Computed values

When Pd2ZnAl8 (space group C2/m) is calculated with r²SCAN, the lightness in the CIE L*a*b* color space is 86, the CIE a* is 1, the CIELAB b* is -3 and the C* (CIELAB color) is 3. We ran r²SCAN on NbAsO4 (space group Pna21) and found that its V_zz(Nb) is 15.7 ×10²¹ V/m², its asymmetry parameter η of the Nb EFG tensor is 0.26, its size of the Nb NMR quadrupolar coupling C_Q is 121 MHz, its highest NQR transition frequency for Nb is 20.1 MHz, its V_zz(As) is -25.5 ×10²¹ V/m² and its asymmetry parameter η of the As EFG tensor is 0.12.